Calculated properties

Formula; Symmetry; System; Functional; Result
CrFeAl₂; P4/mmm; -; DFT (r2SCAN); "density of states within about 0.4 eV of the Fermi energy 0.468 states/eV per atom; maximum spin magnetic moment on a single atom 3.263 μ_B"
Ti₂CN; R3̄m; P dopant on a N site (PN), dopant: P, 25%; AM05; density of states within about 0.4 eV of the Fermi energy 0.337 states/eV per atom
Ta₃PtS₈; -; freestanding sheet; WC; density of states within about 0.4 eV of the Fermi energy 0.533 states/eV per atom
ZrTiNO; R3m; neutral vacancy on the Ti sublattice (VTi), cell size N_atoms = 28; DFT-PBEsol; density of states within about 0.4 eV of the Fermi energy 0.366 states/eV per atom
In2GaAs2Sb; P-3m1; under -0.8% of biaxial strain in the (0001) plane (on the ordered crystal's own axes); DFT-PBE; density of states within about 0.4 eV of the Fermi energy 0.485 states/eV per atom
CsCl-type CoGa; -; Cu dopant on a Ga site (CuGa), site fraction 1/16; DFT-PBE; density of states within about 0.4 eV of the Fermi energy 0.592 states/eV per atom
Cu₂NF; P4̄m2; neutral vacancy on the N sublattice (VN), cell size N_atoms = 32; DFT (r2SCAN); density of states within about 0.4 eV of the Fermi energy 0.342 states/eV per atom
delta-molybdenum mononitride; P6₃mc; Ti dopant on a Mo site (TiMo) (site 1 of 2), site fraction 1/16; DFT (LDA); density of states within about 0.4 eV of the Fermi energy 0.420 states/eV per atom
WMoAl₁₀; P312; -; DFT (r2SCAN); density of states within about 0.4 eV of the Fermi energy 0.174 states/eV per atom
Ag2Cu3Al5; C2/m; -; PW91; density of states within about 0.4 eV of the Fermi energy 0.227 states/eV per atom
InGa₂AsSb₂; P3m1; Te dopant on a Sb site (TeSb) (next to 1 Ga and 3 In), site fraction 1/8; BLYP; density of states within about 0.4 eV of the Fermi energy 0.109 states/eV per atom
MoVS₄; P6̄m2; Fe dopant on a vanadium site (Fe_V), site fraction 1/4; DFT (LDA); "density of states within about 0.4 eV of the Fermi energy 0.161 states/eV per atom; total spin moment per cell 0.004 μ_B; maximum spin magnetic moment on a single atom 0.001 μ_B"
4H-copper; P6₃/mmc; neutral interstitial B atom (Bᵢ), cell size N_atoms = 36; rSCAN; density of states within about 0.4 eV of the Fermi energy 0.296 states/eV per atom
In₂NAs; P3m1; -; DFT-PBE; density of states within about 0.4 eV of the Fermi energy 0.190 states/eV per atom
NbWS₂Se₂; Pm; P dopant on a S site (PS) (site 1 of 4), dopant: P, 12.5%; r2SCAN+D3(BJ); density of states within about 0.4 eV of the Fermi energy 0.476 states/eV per atom
TiTa3Mo4; Cmm2; Hf substituting for Mo (site 4 of 4), 25% Hf; WC; density of states within about 0.4 eV of the Fermi energy 1.046 states/eV per atom